DFT results

| compound | symmetry | case | theory | surface energy [J/m²] |
|---|---|---|---|---|
| Ni6In2C (nickel indium carbide) | Fm-3m | (111)-oriented surface, 8.6 Å thick film | GGA-PBEsol | 1.5 |